Computed values

Si(100)-(2×1), with one H on each dimer atom, etch step (*Si)2(*SiH)SiH + HF(g) + H2O(g) → (*Si)(*SiH)SiHF + *SiH + H2O(g) (HF breaking the Si-Si back bond, with H2O as the proton's relay), 1.18 nm² cell
functional: r2SCAN+rVV10
minimum possible magnitude of the TS imaginary frequency: 139 cm⁻¹

amorphous InGaZnO4 of low density (5.24 g/cm³), Ga atom (bonded to 4 O; 3.18 Å from the defect) at interstitial H (charge -1; as H on metal; nearest metals Ga at 1.6 Å, Zn at 3.1 Å, Zn at 3.2 Å, Ga at 3.2 Å and Zn at 3.3 Å)
functional: LAK on r2SCAN geometries
remark: such values missed their lab check; a learned potential made the glass; usually not the lowest form at this charge; the sign means little, as η is near 1
⁷¹Ga quadrupole coupling C_Q (eQV_zz/h): 20.0 MHz

amorphous SiO₂ with 4.1 OH/nm², (tert-butylimido)tris(dimethylamido)tantalum adsorbed, supercell area 1.45 nm², p_gas = 10 Pa
functional: transition-state theory on ωB97M-V//r2SCAN+rVV10
remark: not checked against measurements; one patch of a glass that a learned potential made; the slab has a lower form
log10 of the equilibrium fractional coverage by the intact molecule at 250 °C, ignoring reactions: -3.5

PSG with a cation fraction P/(P + Si) of 1/9 (model Si₃₂P₄O₇₄), reaction P=O + H2O → P(OH)-OH of one molecule with one P=O bond, average of 3 typical bonds
functional: r2SCAN on r2SCAN+rVV10 geometries
remark: barely checked against measurements; the glass is a bond-switching model; probably about 0.2 eV too low, to judge by coupled cluster on molecules
TS energy (relative to the isolated molecule and bare glass): 1.25 eV
transition-state energy above the molecule's lowest state beside the bond: 1.62 eV

amorphous phase of In-Ga-Zn-O with 3:1:2 cation stoichiometry, O atom (bonded to 3 In and 1 Zn at 2.13 to 2.22 Å), non-defective cell, melt-quench realization 7
functional: r2SCAN with semicore states
remark: such values missed their lab check; a learned potential made the glass
nuclear quadrupole coupling constant C_Q of ¹⁷O: 4.17 MHz

rhombohedral LaAlO3 (R-3c), Cu migration by the interstitial mechanism, path: the lowest for long-range travel, charge +1
functional: r²SCAN
remark: an unconfirmed saddle; not checked against measurements
migration barrier: 1.15 eV

3-atom titanium cluster supported on monolayer HfS₂ in the 1T phase, adsorption only, no surface reaction
functional: rev-vdW-DF2
remark: the same calculation in r2SCAN+rVV10 missed its lab check
energy of the heaped or upright form less the flat-lying form: 2.52 eV

monoclinic HfO2 (P21/c), interstitial Ru, with the pure elements as reservoirs
functional: r2SCAN with HSE06 band edges
remark: a lower state may be missing; not checked against measurements
defect formation energy at mid-gap: 4.31 eV
most stable charge state with the Fermi level at midgap: 1 e

amorphous In-Ga-Zn oxide (In:Ga:Zn = 2:1:1), In atom (bonded to 5 O at 2.09 to 2.16 Å), defect-free, quenched sample 7
functional: LAK on r2SCAN geometries
remark: such values missed their lab check, which had only other elements; a learned potential made the glass
¹¹⁵In NMR quadrupolar coupling parameter C_Q: 174 MHz

gas-phase reaction SnH2 → SnH + H
functional: a collision-limit estimate on r2SCAN-D4//PBE0-D3(BJ)
remark: not checked against measurements; spin-orbit coupling is treated only roughly
upper bound on log10(k∞/s⁻¹) at 200 °C: -11.5
upper bound on log10(k∞/s⁻¹) at 300 °C: -6.7
upper bound on log10(k∞/s⁻¹) at 400 °C: -3.4

gas-phase dissociative ionization e⁻ + HfCpF2 → HfCpF + F⁺ + 2 e⁻
functional: B2GP-PLYP-D3(BJ)//ωB97X-D3(BJ)
remark: not checked against measurements
reaction threshold energy from thermochemistry at 0 K: 24.16 eV

pair of neutral S atoms in vacuum, zero of energy at infinitely separated atoms, lowest electronic state obtained
functional: scalar-relativistic PBE0
remark: not checked against measurements
energy relative to the separated atoms at R = 0.15 Å: 9256.5 eV
energy relative to the separated atoms at R = 0.2 Å: 5338.9 eV
energy relative to the separated atoms at R = 0.25 Å: 3355.8 eV
energy relative to the separated atoms at R = 0.3 Å: 2277.8 eV
energy relative to the separated atoms at R = 0.35 Å: 1656.7 eV
energy relative to the separated atoms at R = 0.4 Å: 1203.7 eV

reaction Ir(Me-amd)(CO)2* + O* → Ir(CH3NC(CH3)NCH2)(CO)2* + OH* on Ir(111), Me-amd: N,N'-dimethylacetamidinate
functional: optB88-vdW//rev-vdW-DF2
remark: this method puts whole depositions too far uphill
reaction energy relative to isolated adsorbed species, without coadsorbate interactions: 0.04 eV

amorphous In-Ga-Zn oxide (In:Ga:Zn = 2:1:2), O atom (bonded to 1 In, 1 Ga and 1 Zn; 2.64 Å from the defect) at interstitial H (charge -1; as a hydroxyl; nearest metals Zn at 2.4 Å, Zn at 2.4 Å, Zn at 2.6 Å, In at 2.9 Å and In at 3.0 Å)
functional: LAK on r2SCAN geometries
remark: such values missed their lab check; a learned potential made the glass; it may ionize in a larger cell; metals trap two of the electrons, and in HSE06 such forms are almost never as stable as charge +1; includes a lasting rearrangement of the glass
nuclear quadrupole coupling constant C_Q of ¹⁷O: 4.46 MHz

amorphous phase of In-Ga-Zn-O with 1:1:4 cation stoichiometry, O atom (bonded to 1 Ga and 3 Zn; 2.95 Å from the defect) at an O vacancy holding one H (charge +1; as H on metal; the missing O was bonded to 4 Zn; nearest metals Zn at 2.0 Å, Zn at 2.0 Å, Zn at 2.0 Å, Zn at 3.0 Å and Zn at 3.4 Å)
functional: HSE06 on r2SCAN geometries
remark: such values missed their lab check; a learned potential made the glass
nuclear quadrupole coupling constant C_Q of ¹⁷O: 2.23 MHz

gaseous TiCl2I⁻, triplet, anion of: dichloroiodotitanium
functional: ωB97X-D3(BJ)
mode 1 harmonic frequency (6 modes sorted low to high): 57 cm⁻¹
mode 2 harmonic frequency (6 modes sorted low to high): 73 cm⁻¹
mode 3 harmonic frequency (6 modes sorted low to high): 90 cm⁻¹
mode 4 harmonic frequency (6 modes sorted low to high): 207 cm⁻¹
mode 5 harmonic frequency (6 modes sorted low to high): 331 cm⁻¹
mode 6 harmonic frequency (6 modes sorted low to high): 393 cm⁻¹